Computed values

1. free pair of neutral mercury and bismuth atoms, lowest electronic state found, relative to the separated-atom limit: scalar-relativistic r2SCAN (remark: not checked against measurements) V(r = 1 Å) 429.6 eV, V(r = 1.1 Å) 276.5 eV
2. free pair of neutral strontium and osmium atoms, lowest electronic state found, relative to the separated-atom limit: scalar-relativistic ωB97M-V (remark: not checked against measurements) V(r = 0.35 Å) 9774.9 eV, V(r = 0.4 Å) 6722.9 eV, V(r = 0.45 Å) 4730.1 eV, V(r = 0.5 Å) 3351.7 eV, V(r = 0.6 Å) 1770.4 eV, V(r = 0.7 Å) 1014.6 eV
3. free pair of neutral beryllium and indium atoms, lowest electronic state found, relative to the separated-atom limit: scalar-relativistic CCSD(T) (remark: not checked against measurements) V(r = 0.125 Å) 8974.0 eV, V(r = 0.15 Å) 6531.8 eV, V(r = 0.2 Å) 3881.5 eV, V(r = 0.25 Å) 2477.4 eV, V(r = 0.3 Å) 1636.0 eV, V(r = 0.35 Å) 1119.1 eV
4. free pair of neutral silicon and calcium atoms, lowest electronic state found, relative to the separated-atom limit: scalar-relativistic ωB97M-V (remark: not checked against measurements) V(r = 1 Å) 80.91 eV, V(r = 1.1 Å) 52.27 eV, V(r = 1.2 Å) 33.95 eV, V(r = 1.3 Å) 22.34 eV, V(r = 1.4 Å) 14.96 eV, V(r = 1.5 Å) 10.20 eV
5. an isolated pair of neutral In and I atoms, lowest electronic state found, relative to the separate atoms: scalar-relativistic r2SCAN (remark: not checked against measurements) V(r = 0.8 Å) 741.4 eV, V(r = 0.9 Å) 473.6 eV, V(r = 1 Å) 300.4 eV, V(r = 1.1 Å) 191.9 eV, V(r = 1.2 Å) 124.4 eV, V(r = 1.3 Å) 81.84 eV
6. free pair of neutral argon and niobium atoms, lowest electronic state found, relative to the separated-atom limit: scalar-relativistic PBE0 (remark: not checked against measurements) V(r = 0.6 Å) 784.7 eV, V(r = 0.7 Å) 487.1 eV, V(r = 0.8 Å) 309.8 eV, V(r = 0.9 Å) 197.3 eV, V(r = 1 Å) 127.8 eV, V(r = 1.1 Å) 85.34 eV
7. free pair of neutral zinc and iodine atoms, lowest electronic state found, relative to the separated-atom limit: scalar-relativistic ωB97M-V (remark: not checked against measurements) V(r = 1.3 Å) 45.08 eV, V(r = 1.4 Å) 29.45 eV, V(r = 1.5 Å) 19.09 eV, V(r = 1.6 Å) 12.12 eV, V(r = 1.8 Å) 4.212 eV, V(r = 2 Å) 0.672 eV
8. free pair of neutral boron and bismuth atoms, lowest electronic state found, relative to the separated-atom limit: scalar-relativistic CCSD(T) (remark: not checked against measurements; lacks spin-orbit coupling, which matters here) V(r = 0.8 Å) 147.1 eV, V(r = 0.9 Å) 92.19 eV, V(r = 1 Å) 58.93 eV, V(r = 1.1 Å) 37.91 eV, V(r = 1.2 Å) 24.15 eV, V(r = 1.3 Å) 14.94 eV
9. free pair of neutral iron and niobium atoms, lowest electronic state found, relative to the separated-atom limit: scalar-relativistic Hartree-Fock (remark: not checked against measurements) V(r = 1.2 Å) 39.72 eV, V(r = 1.3 Å) 25.97 eV, V(r = 1.4 Å) 17.53 eV, V(r = 1.5 Å) 12.36 eV, V(r = 1.6 Å) 9.006 eV, V(r = 1.8 Å) 4.782 eV
10. free pair of neutral chromium and manganese atoms, lowest electronic state found, relative to the separated-atom limit: scalar-relativistic r2SCAN (remark: not checked against measurements) V(r = 0.5 Å) 1062.0 eV, V(r = 0.6 Å) 530.2 eV, V(r = 0.7 Å) 278.1 eV, V(r = 0.8 Å) 153.5 eV, V(r = 0.9 Å) 87.48 eV, V(r = 1 Å) 49.74 eV
11. free pair of neutral antimony and rhenium atoms, lowest electronic state found, relative to the separated-atom limit: scalar-relativistic ωB97M-V (remark: not checked against measurements; lacks spin-orbit coupling, which matters here) V(r = 1.1 Å) 193.2 eV, V(r = 1.2 Å) 126.3 eV, V(r = 1.3 Å) 83.28 eV, V(r = 1.4 Å) 55.56 eV, V(r = 1.5 Å) 36.71 eV, V(r = 1.6 Å) 23.62 eV
12. free pair of neutral manganese and antimony atoms, lowest electronic state found, relative to the separated-atom limit: scalar-relativistic MP2 (remark: not checked against measurements) V(r = 0.8 Å) 391.0 eV, V(r = 0.9 Å) 254.1 eV, V(r = 1 Å) 167.5 eV, V(r = 1.1 Å) 107.8 eV, V(r = 1.2 Å) 68.87 eV, V(r = 1.3 Å) 46.77 eV